First-principles data

When an O atom (bonded to 1 In and 3 Zn; 2.60 Å from the defect) at interstitial H (charge -1; as a hydroxyl; nearest metals Zn at 2.5 Å, Zn at 2.7 Å, In at 2.8 Å, Zn at 2.8 Å and In at 3.1 Å) in amorphous In-Zn oxide (In:Zn = 1:2) is calculated with r²SCAN (remark: not checked against measurements; a learned potential made the glass; it may ionize in a larger cell; metals trap two of the electrons, and in HSE06 such forms are almost never as stable as charge +1; includes a lasting rearrangement of the glass; without the cell's charged background, about 0.2 eV higher per unit of positive charge; with the core hole its sign may differ), the O 1s BE shift (initial state only) vs. mean O BE of the defect-free film is 0.02 eV and the initial-state chemical shift of the O 1s XPS binding energy from the same atom's defect-free value is -0.25 eV.
We ran r²SCAN on an O atom (bonded to 3 In; 3.51 Å from the defect) at interstitial H (charge -1; as a hydroxyl; nearest metals In at 2.5 Å, Ga at 2.6 Å, In at 2.6 Å, In at 2.7 Å and In at 3.3 Å) in amorphous In-Ga mixed oxide with a molar In-to-Ga ratio of 2:1 (remark: not checked against measurements; a learned potential made the glass; metals trap two of the electrons, and in HSE06 such forms are almost never as stable as charge +1; without the cell's charged background, about 0.2 eV higher per unit of positive charge; with the core hole its sign may differ) and found that its O 1s BE shift (initial state only) vs. mean O BE of the defect-free film is -0.34 eV and its initial-state chemical shift of the O 1s XPS binding energy from the same atom's defect-free value is -0.24 eV.